Computed values

Within r2SCAN, a Ga atom (bonded to 5 O; 3.47 Å from the defect) at an O vacancy holding two H (charge +2; as one H on metal and a hydroxyl; the missing O was bonded to 2 In, 1 Ga and 1 Zn; nearest metals Ga at 1.9 Å, Zn at 2.1 Å, In at 2.3 Å, In at 2.5 Å and Zn at 3.3 Å) in a-InGaZnO4 obtained at a quenching rate of 3 K ps⁻¹ (remark: not checked against measurements; a learned potential made the glass; without the cell's charged background, about 0.2 eV higher per unit of positive charge; with the core hole its sign may differ) is found to have an initial-state Ga 1s binding-energy shift (relative to its element's mean in the defect-free film) of 0.41 eV and an initial-state Ga 1s binding-energy shift (relative to the same atom without the defect) of 0.11 eV.